Computed values

## cubic perovskite KNiF3 (space group Pm-3m), -2.4% uniaxial strain along [110]
DFT (PBE) results
largest local spin magnetic moment μ_spin: 1.534 μ_B
uniaxial stress (+ tensile, − compressive): -2.436 GPa
expt.: unstrained KNiF3 (cubic, Pm-3m): ordered moment = 2.2 μB (for Ni, 4.2 K)

## alpha-VSO5, spins ferromagnetic
DFT-LDA results
largest local spin magnetic moment μ_spin: 1.096 μ_B

## tetragonal barium iron niobate (Ba2FeNbO6) (space group I4/mmm, no. 139)
WC results
largest local spin magnetic moment μ_spin: 3.877 μ_B
ΔE relative to the P4/mmm ordered structure (33% unlike pairs): -11.28 meV per atom

## NbW3CrN5 (space group P3m1), -1% biaxial strain in the (0001) plane
DFT (PBEsol) results
remark: doubtful
largest local spin magnetic moment μ_spin: 0.474 μ_B

## CoCl2, sheet
DFT-LDA results
largest local spin magnetic moment μ_spin: 2.381 μ_B

## rhombohedral TaV2MoO6 (tantalum vanadium molybdenum oxide) (space group R3, no. 146)
DFT (PBEsol) results
remark: doubtful
largest local spin magnetic moment μ_spin: 1.901 μ_B

## cubic LiSrTiH6 (lithium strontium titanium hydride) (space group F-43m, no. 216), -1% uniaxial strain along [111]
AM05 results
largest local spin magnetic moment μ_spin: 0.780 μ_B

## cubic Fe5ZnO8 (iron zinc oxide) (space group F-43m, no. 216), -1.2% uniaxial strain along [110]
DFT (PBE) results
largest local spin magnetic moment μ_spin: 3.816 μ_B
total energy per atom referenced to zero strain: 0.855 meV per atom
uniaxial stress (+ tensile, − compressive): -1.973 GPa

## monoclinic Ba2AsVO6 (space group Pm, no. 6), on the lattice of Ba2SbVO6
HSE06 hybrid DFT results
remark: doubtful: the k-mesh, or the interpolation on it, may be too coarse
largest local spin magnetic moment μ_spin: 0.519 μ_B

## Pb2NiMoO6 (space group I4/m)
r2SCAN meta-GGA results
largest local spin magnetic moment μ_spin: 1.680 μ_B

## Sr2MgReO6 (space group Fm-3m)
DFT (PBE) results
remark: doubtful
largest local spin magnetic moment μ_spin: 0.418 μ_B

## orthorhombic Sr4MnOsO8 (strontium manganese osmium oxide) (space group Cmmm, no. 65)
PBE+U results
largest local spin magnetic moment μ_spin: 3.820 μ_B

## cubic intermetallic MnCoAgSn (space group F-43m, no. 216)
DFT-LDA results
largest local spin magnetic moment μ_spin: 3.263 μ_B

## Eu2Al2GeS7 (space group P-421m)
PBE+U results
largest local spin magnetic moment μ_spin: 6.730 μ_B

## Rb2Co2As2O7 (space group Imm2)
r2SCAN meta-GGA results
largest local spin magnetic moment μ_spin: 2.870 μ_B

## monoclinic Mn3Ta2O8 (manganese tantalum oxide) (space group C2/c, no. 15)
PBE+U results
largest local spin magnetic moment μ_spin: 4.580 μ_B